{"compound": "Li6UO6", "space_group": "R-3m", "system": "Cl substituting for O, 1 in 24", "method": "hybrid DFT (HSE06)", "remark": "doubtful: it includes the strain energy of another functional's geometry", "substitutional energy [eV]": 2.03}
{"compound": "orthorhombic NbTi5Si6", "space_group": "Immm, No. 71", "system": "As_Si center (site 1 of 3), substitution level 1/12", "method": "optB88-vdW", "remark": "doubtful: it includes the strain energy of another functional's geometry", "substitutional energy [eV]": -0.11}
{"compound": "9R-BaRuO3", "space_group": "R-3m", "system": "Sr substituting for Ba (site 2 of 2), 1 in 6", "method": "DFT (r2SCAN)", "substitutional energy [eV]": 0.35}
{"compound": "Sb2AsS2", "space_group": "C2/m", "system": "Au substituting for Sb (3-fold site), 1 in 12", "method": "vdW-DF-cx", "remark": "doubtful: it includes the strain energy of another functional's geometry", "substitutional energy [eV]": 1.85}